Simulation summary

* YMg5Ca2 (I4/mmm, no. 139): PET-OMAD-S (machine-learned potential) volume 26.9 Å³ per atom
* Ga2BN3 (Amm2, no. 38): rev-vdW-DF2 volume 11.9 Å³ per atom
* GaInAsSb (P3m1, no. 156): SevenNet-l3i5 (machine-learned potential) volume 29.7 Å³ per atom
* Rb4STe (R-3m): r2SCAN volume 45.4 Å³ per atom